Computed values

When LiPdGa2 (space group Fm-3m) is calculated with r2SCAN + Boltzmann transport with electron-phonon scattering (remark: this method missed its lab check), the phonon-limited resistivity at 295 K is 10.6 μΩ cm and the electron mean free path at 295 K, as ρλ over the phonon-limited resistivity is 10.8 nm.
When Ir2P (space group Fm-3m) is calculated with r2SCAN+SOC + Boltzmann transport (remark: the same calculation in r2SCAN missed its lab check; the lattice has imaginary phonons at 295 K in one or more functionals), the phonon-limited resistivity at 295 K is 4.96 μΩ cm, the phonon-limited resistivity at 373 K is 6.44 μΩ cm and the phonon-limited resistivity at 673 K is 12.0 μΩ cm.
We ran PBEsol + Boltzmann transport with electron-phonon scattering on half-Heusler LiInSn (space group F-43m) (remark: the same calculation in r2SCAN missed its lab check) and found that its phonon-limited resistivity at 295 K is 21.2 μΩ cm and its electron mean free path at 295 K, as ρλ over the phonon-limited resistivity is 41.8 nm.
When eta2-AlCu (a > c > b) is calculated with r2SCAN + Boltzmann transport with electron-phonon scattering (remark: this method missed its lab check), the phonon-limited resistivity at 295 K (from the conductivity's mean over directions) is 4.69 μΩ cm and the electron mean free path at 295 K, as ρλ over the phonon-limited resistivity is 26.1 nm.
We ran PBEsol + Boltzmann transport on LuGa3 (space group Pm-3m) (remark: the same calculation in r2SCAN missed its lab check) and found that its phonon-limited resistivity at 295 K is 11.6 μΩ cm, its phonon-limited resistivity at 373 K is 14.7 μΩ cm and its phonon-limited resistivity at 673 K is 26.1 μΩ cm.
We ran r2SCAN+SOC + Boltzmann transport on half-Heusler BiNiMg (remark: the same calculation in r2SCAN missed its lab check) and found that its phonon-limited resistivity at 295 K is 11.8 μΩ cm, its phonon-limited resistivity at 373 K is 15.2 μΩ cm and its phonon-limited resistivity at 673 K is 28.0 μΩ cm.
When β-brass (CuZn) (space group Pm-3m) is calculated with PBEsol + Boltzmann transport with electron-phonon scattering (remark: the same calculation in r2SCAN missed its lab check), the phonon-limited resistivity at 295 K is 4.17 μΩ cm and the electron mean free path at 295 K, as ρλ over the phonon-limited resistivity is 16.9 nm.
When PdAl2 (space group Fm-3m) is calculated with RPBE + Boltzmann transport (remark: the same calculation in r2SCAN missed its lab check), the phonon-limited resistivity at 295 K is 6.75 μΩ cm, the phonon-limited resistivity at 373 K is 8.75 μΩ cm and the phonon-limited resistivity at 673 K is 16.2 μΩ cm.
When A15 Mo3Si (space group Pm-3n) is calculated with RPBE + Boltzmann transport (remark: the same calculation in r2SCAN missed its lab check), the phonon-limited resistivity at 295 K is 14.3 μΩ cm, the phonon-limited resistivity at 373 K is 18.7 μΩ cm and the phonon-limited resistivity at 673 K is 35.1 μΩ cm.
We ran r2SCAN + Boltzmann transport with electron-phonon scattering on YAg2In (space group Fm-3m) (remark: this method missed its lab check) and found that its phonon-limited resistivity at 295 K is 20.6 μΩ cm and its electron mean free path at 295 K, as ρλ over the phonon-limited resistivity is 7.94 nm.
When RuScSi (space group #62) is calculated with RPBE + Boltzmann transport (remark: the same calculation in r2SCAN missed its lab check; the mean free path is too short for Boltzmann transport to be reliable), the phonon-limited resistivity at 295 K (along a) is 135 μΩ cm, the phonon-limited resistivity at 295 K (along b) is 47.3 μΩ cm, the phonon-limited resistivity at 295 K (along c) is 75.7 μΩ cm and the phonon-limited resistivity at 295 K (averaged over directions) is 71.8 μΩ cm.
When 1H-AlCaSi (space group #187) is calculated with r2SCAN + Boltzmann transport with electron-phonon scattering (remark: this method missed its lab check; the phonons aren't converged), the phonon-limited resistivity at 295 K (along a) is 35.8 μΩ cm, the phonon-limited resistivity at 295 K (along c) is 114 μΩ cm, the phonon-limited resistivity at 295 K (from the conductivity's mean over directions) is 46.5 μΩ cm and the electron mean free path at 295 K, as ρλ over the phonon-limited resistivity is 3.86 nm.
When Nb2B3 (space group #63) is calculated with RPBE + Boltzmann transport (remark: the same calculation in r2SCAN missed its lab check), the phonon-limited resistivity at 295 K (along a) is 12.4 μΩ cm, the phonon-limited resistivity at 295 K (along b) is 16.7 μΩ cm, the phonon-limited resistivity at 295 K (along c) is 9.06 μΩ cm and the phonon-limited resistivity at 295 K (averaged over directions) is 12.0 μΩ cm.
We ran RPBE + Boltzmann transport on AlScAg2 (space group #225) (remark: the same calculation in r2SCAN missed its lab check) and found that its phonon-limited resistivity at 295 K is 19.6 μΩ cm, its phonon-limited resistivity at 373 K is 25.0 μΩ cm and its phonon-limited resistivity at 673 K is 44.9 μΩ cm.
When AuHf2 (space group #139) is calculated with PBEsol + Boltzmann transport with electron-phonon scattering (remark: the same calculation in r2SCAN missed its lab check), the phonon-limited resistivity at 295 K (along a) is 26.8 μΩ cm, the phonon-limited resistivity at 295 K (along c) is 27.3 μΩ cm, the phonon-limited resistivity at 295 K (from the conductivity's mean over directions) is 27.0 μΩ cm and the electron mean free path at 295 K, as ρλ over the phonon-limited resistivity is 7.40 nm.
When AgCa (space group #63) is calculated with r2SCAN+SOC + Boltzmann transport (remark: the same calculation in r2SCAN missed its lab check), the phonon-limited resistivity at 295 K (along a) is 15.4 μΩ cm, the phonon-limited resistivity at 295 K (along b) is 13.8 μΩ cm, the phonon-limited resistivity at 295 K (along c) is 7.65 μΩ cm and the phonon-limited resistivity at 295 K (averaged over directions) is 11.2 μΩ cm.
We ran r2SCAN+SOC + Boltzmann transport on LiPdIn2 (space group Fm-3m) (remark: the same calculation in r2SCAN missed its lab check) and found that its phonon-limited resistivity at 295 K is 9.76 μΩ cm, its phonon-limited resistivity at 373 K is 12.5 μΩ cm and its phonon-limited resistivity at 673 K is 22.6 μΩ cm.
When B2 IrAl (space group Pm-3m) is calculated with PBEsol + Boltzmann transport with electron-phonon scattering (remark: the same calculation in r2SCAN missed its lab check), the phonon-limited resistivity at 295 K is 3.23 μΩ cm and the electron mean free path at 295 K, as ρλ over the phonon-limited resistivity is 70.7 nm.
When Ir3Li (space group #44) (a < c < b) is calculated with PBEsol + Boltzmann transport with electron-phonon scattering (remark: the same calculation in r2SCAN missed its lab check), the phonon-limited resistivity at 295 K (along a) is 9.49 μΩ cm, the phonon-limited resistivity at 295 K (along b) is 23.9 μΩ cm, the phonon-limited resistivity at 295 K (along c) is 17.2 μΩ cm, the phonon-limited resistivity at 295 K (from the conductivity's mean over directions) is 14.6 μΩ cm and the electron mean free path at 295 K, as ρλ over the phonon-limited resistivity is 5.07 nm.
When AuCu3-type YIn3 (space group Pm-3m) is calculated with PBEsol + Boltzmann transport (remark: the same calculation in r2SCAN missed its lab check), the phonon-limited resistivity at 295 K is 12.6 μΩ cm, the phonon-limited resistivity at 373 K is 15.8 μΩ cm and the phonon-limited resistivity at 673 K is 27.9 μΩ cm.
We ran r2SCAN + Boltzmann transport with electron-phonon scattering on L21 InPd2Y (remark: this method missed its lab check; the lattice has imaginary phonons at 295 K in one or more functionals; the phonons aren't converged) and found that its phonon-limited resistivity at 295 K is 22.5 μΩ cm and its electron mean free path at 295 K, as ρλ over the phonon-limited resistivity is 4.68 nm.
When CaAl4 (space group #139) is calculated with RPBE + Boltzmann transport (remark: the same calculation in r2SCAN missed its lab check), the phonon-limited resistivity at 295 K (along a) is 19.4 μΩ cm, the phonon-limited resistivity at 295 K (along c) is 53.1 μΩ cm and the phonon-limited resistivity at 295 K (averaged over directions) is 24.6 μΩ cm.
We ran r2SCAN + Boltzmann transport with electron-phonon scattering on L21 AlHfNi2 (remark: this method missed its lab check) and found that its phonon-limited resistivity at 295 K is 38.4 μΩ cm and its electron mean free path at 295 K, as ρλ over the phonon-limited resistivity is 2.46 nm.
When CoYC2 (space group #38) (axes labelled in order of increasing length, a to c) is calculated with PBEsol + Boltzmann transport with electron-phonon scattering (remark: the same calculation in r2SCAN missed its lab check), the phonon-limited resistivity at 295 K (along a) is 40.0 μΩ cm, the phonon-limited resistivity at 295 K (along b) is 59.6 μΩ cm, the phonon-limited resistivity at 295 K (along c) is 43.5 μΩ cm, the phonon-limited resistivity at 295 K (from the conductivity's mean over directions) is 46.3 μΩ cm and the electron mean free path at 295 K, as ρλ over the phonon-limited resistivity is 5.20 nm.